First-principles data

Cu2SnSeS2 (space group Cmc2_1); r2SCAN (remark: may be too low, without LO-TO splitting); max. phonon frequency: 354 1/cm
BaPb5S6 (space group C2/m); r2SCAN+rVV10; max. phonon frequency: 255 1/cm; highest LO phonon frequency at Γ: 251 1/cm; DOS-weighted average phonon frequency ωav: 115 1/cm; Debye temp. (from avg. phonon frequency): 221 K; widest phononic band gap: 0 1/cm; zero-point energy: 21.5 meV atom⁻¹
Te2SeO7 (space group Pmn2_1); r2SCAN+rVV10; max. phonon frequency: 933 1/cm; highest LO phonon frequency at Γ: 933 1/cm; DOS-weighted average phonon frequency ωav: 369 1/cm; Debye temp. (from avg. phonon frequency): 707 K; widest phononic band gap: 87 1/cm; zero-point energy: 68.6 meV atom⁻¹
Cs3RbCl4 (space group Cmmm); r2SCAN+rVV10; max. phonon frequency: 167 1/cm; highest LO phonon frequency at Γ: 167 1/cm; DOS-weighted average phonon frequency ωav: 85 1/cm; Debye temp. (from avg. phonon frequency): 163 K; widest phononic band gap: 11 1/cm; zero-point energy: 15.8 meV atom⁻¹
LiAgGa2Te4 (space group I-4); r2SCAN+rVV10; max. phonon frequency: 338 1/cm; highest LO phonon frequency at Γ: 338 1/cm; DOS-weighted average phonon frequency ωav: 143 1/cm; Debye temp. (from avg. phonon frequency): 275 K; widest phononic band gap: 92 1/cm; zero-point energy: 26.6 meV atom⁻¹
TaNiTe5 (space group Cmcm); r2SCAN+rVV10; max. phonon frequency: 232 1/cm; DOS-weighted average phonon frequency ωav: 128 1/cm; Debye temp. (from avg. phonon frequency): 245 K; widest phononic band gap: 13 1/cm; zero-point energy: 23.8 meV atom⁻¹; specific isochoric heat capacity cv at T = 298 K: 0.192 kJ/(kg K)
Ba4PdTi2O10 (space group Cmce); r2SCAN; max. phonon frequency: 807 1/cm; highest LO phonon frequency at Γ: 807 1/cm; DOS-weighted average phonon frequency ωav: 304 1/cm; Debye temp. (from avg. phonon frequency): 583 K; widest phononic band gap: 35 1/cm; zero-point energy: 56.5 meV atom⁻¹
Ba2ZrSe2S2 (space group I4/mmm); r2SCAN+rVV10; max. phonon frequency: 453 1/cm; highest LO phonon frequency at Γ: 425 1/cm; DOS-weighted average phonon frequency ωav: 140 1/cm; Debye temp. (from avg. phonon frequency): 269 K; widest phononic band gap: 88 1/cm; zero-point energy: 26.1 meV atom⁻¹
Ni3Pt (space group I4/mmm); r2SCAN; max. phonon frequency: 277 1/cm; DOS-weighted average phonon frequency ωav: 179 1/cm; Debye temp. (from avg. phonon frequency): 343 K; widest phononic band gap: 0 1/cm; zero-point energy: 33.2 meV atom⁻¹; specific isochoric heat capacity cv at T = 298 K: 0.251 kJ/(kg K)
K3CuS2 (space group R-3c); r2SCAN+rVV10; max. phonon frequency: 432 1/cm; highest LO phonon frequency at Γ: 432 1/cm; DOS-weighted average phonon frequency ωav: 147 1/cm; Debye temp. (from avg. phonon frequency): 282 K; widest phononic band gap: 119 1/cm; zero-point energy: 27.3 meV atom⁻¹
strontium fluoride (space group P-62m); r2SCAN; max. phonon frequency: 415 1/cm; highest LO phonon frequency at Γ: 415 1/cm; DOS-weighted average phonon frequency ωav: 213 1/cm; Debye temp. (from avg. phonon frequency): 408 K; widest phononic band gap: 0 1/cm; zero-point energy: 39.5 meV atom⁻¹; vs observed: SrF2 (Fm-3m): zone-centre LO phonon 383 cm⁻¹ (300 K); SrF2 (cubic, Fm-3m): Debye temperature 378 K (single crystal)
Ba6Zn6ZrS14 (space group I4/mcm); r2SCAN+rVV10; max. phonon frequency: 451 1/cm; DOS-weighted average phonon frequency ωav: 175 1/cm; Debye temp. (from avg. phonon frequency): 335 K; widest phononic band gap: 13 1/cm; zero-point energy: 32.5 meV atom⁻¹; specific isochoric heat capacity cv at T = 298 K: 0.356 kJ/(kg K)
Ba3Sc2S6 (space group I4/mmm); r2SCAN+rVV10; max. phonon frequency: 426 1/cm; highest LO phonon frequency at Γ: 426 1/cm; DOS-weighted average phonon frequency ωav: 177 1/cm; Debye temp. (from avg. phonon frequency): 339 K; widest phononic band gap: 0 1/cm; zero-point energy: 32.9 meV atom⁻¹
CaO2 (space group C2/c); r2SCAN; max. phonon frequency: 892 1/cm; DOS-weighted average phonon frequency ωav: 335 1/cm; Debye temp. (from avg. phonon frequency): 643 K; widest phononic band gap: 362 1/cm; zero-point energy: 62.3 meV atom⁻¹; specific isochoric heat capacity cv at T = 298 K: 0.829 kJ/(kg K)
HfTi2Ni4Sb4 (space group I-42m); r2SCAN; max. phonon frequency: 288 1/cm; highest LO phonon frequency at Γ: 288 1/cm; DOS-weighted average phonon frequency ωav: 184 1/cm; Debye temp. (from avg. phonon frequency): 353 K; widest phononic band gap: 0 1/cm; zero-point energy: 34.2 meV atom⁻¹
KMnPO3F3 (space group P2_1/c); r2SCAN+U; max. phonon frequency: 1218 1/cm; highest LO phonon frequency at Γ: 1207 1/cm; DOS-weighted average phonon frequency ωav: 392 1/cm; Debye temp. (from avg. phonon frequency): 751 K; widest phononic band gap: 185 1/cm; zero-point energy: 72.8 meV atom⁻¹